Calculations on the (11-20) surface of Al3As2Sb (P3m1) (4.2 Å film) with DFT-PBE yield an average nearest-neighbor distance of 2.461 angstrom, a distance between the top and bottom atomic planes of the slab of 2.998 angstrom and a minimum nearest-neighbour distance of 2.417 angstrom. With SevenNet-l3i5 (machine-learned potential), we obtain for CoPt2Cu (Pmmm) a formation enthalpy of -0.11 eV atom⁻¹. Calculations on a neutral v_N center (next to 6 Zr) in HfZr2CN2 (P3m1, trigonal) (calculated in a cell of 24 atoms) with DFT-PBEsol yield an average DOS within approximately ±0.4 eV of the Fermi level of 0.288 states/eV per atom. Calculations on the MgSnO2(010) surface (P21/m, monoclinic) (slab thickness = 5.3 Å) with DFT-r2SCAN (remark: doubtful: it includes the strain energy of another functional's geometry) yield a surface formation energy of 0.95 J/m^2.